Simulation summary

InGaZnO4 in the amorphous state, O atom (bonded to 2 In, 1 Ga and 1 Zn; 2.58 Å from the defect) at an O vacancy (charge +2; the missing O was bonded to 1 In, 2 Ga and 1 Zn; nearest metals Ga at 2.3 Å, In at 2.4 Å, Ga at 2.5 Å, Ga at 2.8 Å and Zn at 2.9 Å) by r2SCAN (remark: such values missed their lab check; a learned potential made the glass) -> quadrupole coupling C_Q of ¹⁷O 5.12 MHz, field-gradient asymmetry η 0.62